Simulation summary

formula; symmetry; case; theory; remark; result
Rb3GaP2; C2/c; -; PET-OMat-S (machine-learned potential); -; "arithmetic mean of the Voigt and Reuss shear moduli 4.14 GPa; Hill-averaged Young's modulus 11.09 GPa; ν (Hill average) 0.339; longitudinal sound velocity vl (polycrystalline) 2.591 km/s; polycrystalline shear wave velocity 1.278 km/s; Debye temperature (elastic) 122.5 K"
Li2CoCl4; Cmmm; uniaxially strained by +1.6% along [100], zero transverse strain; DFT (PBEsol); doubtful; "minimum first-shell coordination distance d_min of Li 2.516 Å; longest Li–X distance (X = first-shell neighbor) 2.546 Å"